crystal & symmetry & method & result \\
\hline
monoclinic Ag₂Mn₃Ir & Pm & r²SCAN & magnetic moment 0.66 μB/atom \\
tetragonal CdBaNaSb & P4/nmm & PET-OMat-S (machine-learned potential) & mean atomic volume 33.9 Å³ per atom \\